| crystal | symmetry | case | theory | remark | result |
|---|---|---|---|---|---|
| BaSr₂ZnF₈ | P2/m | neutral fluorine vacancy (3-fold site), 36-atom simulation cell | DFT-PBEsol | - | total magnetic moment per cell 1 μB; largest local spin magnetic moment μ_spin 0.169 μB |
| Ni₆GaAl₅ | Cmmm | - | DFT-PBEsol | - | computed band gap Eg 0.00 eV |
| Mg6S5Se | C2/m | (010) surface, 16.6 Å film | SCAN+rVV10 | - | computed band gap Eg 2.17 eV |
| RhCu₄Al₅ | P4/m | - | vdW-DF | doubtful: it includes the strain energy of another functional's geometry | E_form -0.30 eV atom⁻¹ |